Simulation summary

| Compound | Case | Functional | Remark | kt² [%] |
|---|---|---|---|---|
| wurtzite Al$_{0.67}$Sc$_{0.33}$N doped with 8.33% B on the cation sites | (0001) film, ε$_{xx}$ = ε$_{yy}$ = +1%, single SQS cell (Al$_{28}$Sc$_{16}$B$_{4}$N$_{48}$) | r2SCAN | the same calculation in r2SCAN+rVV10 missed its lab check | 17.4 |
| Li/B co-substituted wurtzite ZnO with cation-site fractions of 8.33% Li and 8.33% B | fully relaxed, single Zn$_{40}$Li$_{4}$B$_{4}$O$_{48}$ SQS | PBEsol | not checked against measurements | 9.4 |
| Na/Ga co-substituted wurtzite ZnO with cation-site fractions of 16.7% Na and 16.7% Ga | fully relaxed, single Zn$_{32}$Na$_{8}$Ga$_{8}$O$_{48}$ SQS | HSE06 | not checked against measurements | 7.0 |
| wurtzite AlN with Sc on 25% of the cation sites, with the dopants filling adjacent basal planes in turn | stress-free, Al36Sc12N48 cell | LDA | the same calculation in r2SCAN+rVV10 missed its lab check | 8.1 |
| wurtzite ZnO with Be on 25% of the cation sites | (0001) film at 0% biaxial strain, one quasi-random Zn36Be12O48 cell | r2SCAN | not checked against measurements | 4.4 |
| wurtzite ZnO doped with 66.7% Mg on the cation sites | (0001) film, ε$_{xx}$ = ε$_{yy}$ = -3%, single SQS cell (Mg$_{32}$Zn$_{16}$O$_{48}$) | r2SCAN+rVV10 | not checked against measurements | 8.5 |
| Ca/Si co-substituted wurtzite AlN with cation-site fractions of 8.33% Ca and 8.33% Si | (0001) film, ε$_{xx}$ = ε$_{yy}$ = -1%, single SQS cell (Al$_{40}$Ca$_{4}$Si$_{4}$N$_{48}$) | PBEsol | the same calculation in r2SCAN+rVV10 missed its lab check | 5.9 |
| wurtzite AlN doped with 50% Lu on the cation sites | fully relaxed, single Al$_{24}$Lu$_{24}$N$_{48}$ SQS | r2SCAN | the same calculation in r2SCAN+rVV10 missed its lab check | 24.5 |
| wurtzite AlN doped with 16.7% B on the cation sites | (0001) film, ε$_{xx}$ = ε$_{yy}$ = -2%, single SQS cell (Al$_{40}$B$_{8}$N$_{48}$) | r2SCAN+rVV10 | this method missed its lab check; linear only in small strains; functionals disagree widely | 2.0 |
| wurtzite-type Al$_{0.75}$Sc$_{0.25}$N doped with zinc on 4.17% of the cation sites and oxygen on 4.17% of the anion sites | fully relaxed, single Al$_{34}$Sc$_{12}$Zn$_{2}$N$_{46}$O$_{2}$ SQS | r2SCAN | the same calculation in r2SCAN+rVV10 missed its lab check | 15.0 |
| Ga/La co-substituted wurtzite AlN with cation-site fractions of 12.5% Ga and 12.5% La | fully relaxed, single Al$_{36}$Ga$_{6}$La$_{6}$N$_{48}$ SQS | HSE06 | the same calculation in r2SCAN+rVV10 missed its lab check | 5.8 |
| wurtzite Al$_{0.75}$Sc$_{0.25}$N doped with 8.33% B on the cation sites | (0001) film, ε$_{xx}$ = ε$_{yy}$ = +2%, single SQS cell (Al$_{32}$Sc$_{12}$B$_{4}$N$_{48}$) | PBEsol | the same calculation in r2SCAN+rVV10 missed its lab check | 29.9 |
| wurtzite AlN doped with 8.33% Y on the cation sites | (0001) film, ε$_{xx}$ = ε$_{yy}$ = -1%, single SQS cell (Al$_{44}$Y$_{4}$N$_{48}$) | LDA | the same calculation in r2SCAN+rVV10 missed its lab check | 8.1 |
| wurtzite GaN doped with 33.3% Sc on the cation sites | (0001) film, ε$_{xx}$ = ε$_{yy}$ = 0%, single SQS cell (Ga$_{32}$Sc$_{16}$N$_{48}$) | PBEsol | not checked against measurements | 9.6 |
| w-AlN:B with B at 25% of cation sites, filling adjacent (0001) cation layers successively | variable-cell relaxation to zero stress, Al$_{36}$B$_{12}$N$_{48}$ supercell | PBEsol | the same calculation in r2SCAN+rVV10 missed its lab check | 5.9 |
| Ca/Ti co-substituted wurtzite AlN with cation-site fractions of 8.33% Ca and 8.33% Ti | (0001) film, ε$_{xx}$ = ε$_{yy}$ = -1%, single SQS cell (Al$_{40}$Ca$_{4}$Ti$_{4}$N$_{48}$) | r2SCAN+rVV10 | this method missed its lab check | 6.2 |
| wurtzite AlN doped with 16.7% La on the cation sites | fully relaxed, single Al$_{40}$La$_{8}$N$_{48}$ SQS | LDA | the same calculation in r2SCAN+rVV10 missed its lab check | 5.0 |
| cation-deficient wurtzite ZnO with 4.17% of cation sites vacant to compensate Al on 8.33% of cation sites | fully relaxed, single Zn$_{42}$Al$_{4}$O$_{48}$ SQS | r2SCAN+rVV10 | not checked against measurements | 9.5 |
| w-AlN with Mg at 6.25% of the metal sites and charge-balancing vacancies at 2.08% of the N sites | fully relaxed, single Al$_{45}$Mg$_{3}$N$_{47}$ SQS | r2SCAN+rVV10 | this method missed its lab check | 8.6 |
| wurtzite GaN doped with 16.7% Y on the cation sites | (0001) film, ε$_{xx}$ = ε$_{yy}$ = +2%, single SQS cell (Ga$_{40}$Y$_{8}$N$_{48}$) | LDA | not checked against measurements | 9.8 |
| wurtzite Al$_{0.67}$Sc$_{0.33}$N doped with 16.7% La on the cation sites | (0001) film, ε$_{xx}$ = ε$_{yy}$ = 0%, single SQS cell (Al$_{24}$Sc$_{16}$La$_{8}$N$_{48}$) | PBEsol | the same calculation in r2SCAN+rVV10 missed its lab check | 15.3 |
| Ca/Hf co-substituted wurtzite Al$_{0.67}$Sc$_{0.33}$N with cation-site fractions of 2.08% Ca and 2.08% Hf | fully relaxed, single Al$_{30}$Sc$_{16}$HfCaN$_{48}$ SQS | r2SCAN+rVV10 | this method missed its lab check | 22.2 |
| wurtzite AlN with Be on 12.5% of the cation sites and Si on 12.5% of the cation sites | stress-free, one quasi-random Al36Be6Si6N48 cell | PBEsol | the same calculation in r2SCAN+rVV10 missed its lab check | 5.7 |
| wurtzite AlN with Hf on 6.25% of the cation sites and compensating vacancies on 2.08% of the cation sites | (0001) film at -1% biaxial strain, one quasi-random Al44Hf3N48 cell | r2SCAN+rVV10 | this method missed its lab check | 6.7 |